* monoclinic hafnium oxide, point defect Ti_i, net spin 1 μB at charge -1 and 0 μB at charge -2: HISS (remark: such values missed their lab check) E_opt (vertical), electron photoionization to the conduction band from charge -2 1.00 eV